Mg2Pb (Fm-3m): calculated and measured properties

Lattice constant a: lab: 6.86 Å | calculated: revPBE 6.981 Å; r2SCANh 6.809 Å; hybrid DFT (HSE06) 6.835 Å; vdW-DF3-opt2 6.867 Å; DFT (PBEsol) 6.828 Å; DFT (PBE) 6.915 Å; DFT (r2SCAN) 6.823 Å; optB88-vdW 6.882 Å; r2SCAN+D4 6.806 Å; HSEsol 6.782 Å; rev-vdW-DF2 6.878 Å; SCAN 6.819 Å; PBE0 6.828 Å; DFT (LDA) 6.748 Å
Bulk modulus: lab: 38.6 GPa (Voigt average from measured stiffnesses) | calculated: DFT (r2SCAN) 42 GPa; PET-OMat, Reuss's bound at 300 K, on a structure that the potential relaxed and DFT didn't 35.3 GPa; DFT (PBEsol) 38.9 GPa; r2SCAN+rVV10 43 GPa; revPBE 32.8 GPa; DFT (LDA) 42.4 GPa; RPA, on the r2SCAN structure 43.9 GPa; r2SCANh 43.8 GPa; WC 39.74 GPa; hybrid DFT (HSE06) 41.6 GPa; DFT (PBE) 33.4 GPa; vdW-DF2 25.9 GPa; PBE0 42.3 GPa; BLYP 29.9 GPa
Poisson's ratio: lab: 0.21 | calculated: CHGNet 0.3.0 (machine-learned potential) 0.486; hybrid DFT (HSE06) 0.198; BLYP 0.212; DFT (r2SCAN) 0.192; RPBE 0.228; r2SCAN+D3(BJ) 0.203; rVV10 0.251; DFT (LDA) 0.245; BEEF-vdW 0.228; PBE0 0.197; vdW-DF-cx 0.219; DFT (PBEsol) 0.256; MACE-MPA-0 (machine-learned potential) 0.312; DFT (PBE) 0.235
Debye temperature: lab: 244 K | calculated: DFT (LDA) 243.9 K; SCAN 260 K; rev-vdW-DF2 235 K; HSEsol 271 K; BEEF-vdW 222 K; DFT (r2SCAN) 261.9 K; PBE0 271 K; DFT (PBEsol) 229 K; PET-OMAD-S (machine-learned potential) 240.8 K; revPBE+D3 249 K; DFT (PBE) 211.6 K; r2SCAN+D3 278 K; MACE-MPA-0 (machine-learned potential) 182.2 K; hybrid DFT (HSE06) 268 K
Shear modulus: lab: 28.3 GPa; 28.4 GPa (Voigt average from measured stiffnesses) | calculated: r2SCAN+rVV10 33 GPa; r2SCAN+D3 34.4 GPa; revPBE 21.8 GPa; hybrid DFT (HSE06) 31.5 GPa; DFT (LDA) 26.05 GPa; PET-OMat-S (machine-learned potential) 20.55 GPa; PBE0 32.2 GPa; WC 23.91 GPa; optB86b-vdW 25.1 GPa; DFT (PBE) 19.07 GPa; DFT (r2SCAN) 32.9 GPa; r2SCAN+D4 33.6 GPa; HSEsol 32.4 GPa; revPBE+D3 27.6 GPa
C12: lab: 22.1 GPa | calculated: PBE0 23.9 GPa; DFT (PBE) 22.7 GPa; DFT (PBEsol) 25.67 GPa; DFT (LDA) 27.31 GPa; vdW-DF2 17.8 GPa; hybrid DFT (HSE06) 23.5 GPa; CHGNet 0.3.0 (machine-learned potential) 29.4 GPa; rev-vdW-DF2 22.9 GPa; r2SCAN0 24 GPa; DFT (r2SCAN) 23.51 GPa; MS2 25.4 GPa; HSEsol 25.5 GPa; vdW-DF-cx 23.1 GPa; MACE-MPA-0 (machine-learned potential) 25.11 GPa